Calculated properties

| Compound | Space group | Case | Method | Cell volume per atom [A^3/atom] |
|---|---|---|---|---|
| CoPdAu2Sn4 | C2/m | - | SevenNet-l3i5 (machine-learned potential) | 21 |
| InGa4P3Sb2 | Imm2 | +0.8% uniaxial strain along [001] | DFT-PBEsol | 24 |